Computed values

Compound  Symmetry  System  Theory  Result
tetragonal Na4OBr2  I4/mmm  gap: G0W0  the Bethe-Salpeter equation (on r2SCAN's bands)  lowest singlet exciton binding energy from the Bethe–Salpeter equation 0.614 eV; energy separation from S1 to the first bright excitonic state 0.000 meV; offset above S1 of the lowest singlet exciton that is not optically dark 0.000 meV
WC-type ZrTe  -  -  r2SCAN+rVV10  modulus of elasticity in shear 61 GPa; E-modulus 152 GPa
orthorhombic Zr3AlN  Cmcm  (130) facet  r2SCAN+rVV10  γ_surf 2.0 J m⁻²
orthorhombic SrSc2O4  Cmcm  -  r2SCAN+rVV10  electron density-of-states effective mass 0.85 m0; valence-band DOS effective mass 5.55 m0; smallest splitting between the lowest and next conduction bands near the conduction band minimum 0.24 eV; electron effective mass in the lightest direction 0.50 m0; electron effective mass in the heaviest direction 1.53 m0; splitting between the spin-up and spin-down conduction band minima 0.00 eV